Computed values

## an O vacancy in amorphous InGaZnO4 (cooled at 3 K/ps), mean over O sites bonded to 4 In
r2SCAN results
remark: a learned potential made the glass; not checked against measurements
E − ⟨E⟩ over O sites at q = +2: 0.00 eV